TaNbTe2 (tantalum niobium telluride) (space group P-62m, #189) was studied in r²SCAN+SOC, where its DOS within ~0.4 eV of EF equals 0.660 states/eV per atom and its enthalpy of mixing ΔH_mix from the P-6m2 end members NbTe and TaTe equals -6.638 meV per atom.

LuNi2Si2 (space group I4/mmm) (+1% uniaxial strain along [100]) was studied in r2SCAN meta-GGA (remark: without LO-TO splitting), where its ω_max(Γ) equals 427 cm-1.

Within HISS, Al6P2AsSb3 (space group P3m1, #156) is found to have a theoretical minimum direct energy gap of 1.265 eV.

Within HISS, Cs2KInBr4 (cesium potassium indium bromide) (space group P2/m, #10) (1.5 GPa) is found to have a theoretical minimum direct energy gap of 4.010 eV.

yttrium indium oxide (space group R3c, #161) was studied in DFT-LDA (remark: doubtful: it includes the strain energy of another functional's geometry), where its enthalpy of mixing ΔH_mix from the R-3c end members In2O3 and Y2O3 equals 14.15 meV per atom.

calcium tungsten oxide (space group P2/c, #13) (under biaxial strain of +1.6% in the (100) plane, other dimensions fixed) was studied in HSE06+BSE, where its EB of the lowest-lying direct exciton equals 1.378 eV, its lowest optically allowed excitonic transition energy equals 3.661 eV and its RI at 589 nm (incl. excitons) equals 2.111. Experiment gives unstrained CaWO4 (scheelite, I41/a) a refractive index of 1.92 (at 589 nm, mean index).

titanium orthosilicate (space group C222_1, #20) was studied in DFT (PBEsol), where its theoretical minimum direct energy gap equals 4.140 eV.

Within DFT-LDA, InGaAl2N4 (indium gallium aluminum nitride) (space group Amm2, #38) (biaxial ε∥ = -0.5%, (001) plane) is found to have a theoretical energy band gap of 1.73 eV.

Within r²SCAN+rVV10, NaRb2TlI6 (space group R-3) is found to have a theoretical minimum direct energy gap of 0.907 eV.

Within r2SCAN meta-GGA, BaMgAu2In2 intermetallic (space group P-3m1, #164) is found to have an E_form of -0.60 eV per atom.

Within HSE06+D3(BJ), SnMoS4 (tin molybdenum sulfide) (space group Amm2, #38) is found to have a DOS within ~0.2 eV of EF of 0.232 states/eV per atom.

Within DFT (PBEsol), RbSrCO3F (space group P-6m2) (-1% biaxial strain in the (10-10) plane) (remark: without LO-TO splitting) is found to have an ω_max(Γ) of 1439 cm-1.

Within PET-OMat-S (machine-learned potential), SrCaBr2 (space group R-3m) (-1.5% uniaxial strain along [1-100]) is found to have a strain-induced change in total energy of 0.535 meV per atom and an applied uniaxial stress (σ > 0 for tension) of -0.261 GPa.

NiInSn intermetallic (space group I4/mmm, #139) (lattice parameters set to NiAuSn values) was studied in r2SCAN meta-GGA, where its DOS within ~0.2 eV of EF equals 0.315 states/eV per atom.

PbSWO6 (space group P3, #143) was studied in DFT (PBEsol), where its lowest Γ-point phonon frequency excluding acoustic modes (imaginary reported as negative) equals 72.39 cm-1, its average high-frequency dielectric constant equals 4.323, its long-wavelength index of refraction (isotropic average) equals 2.079 and its extraordinary minus ordinary refractive index equals -0.260.

Sn3Ge2Si3 (space group Cm, #8) was studied in r²SCAN+rVV10, where its E_form equals 0.12 eV per atom.